Pb₂CdSnTe₄ (P4mm), neutral tin antisite on the lead site (site 2 of 2), 32-atom cell, from the pure elements | r2SCAN | defect formation energy: 0.5 eV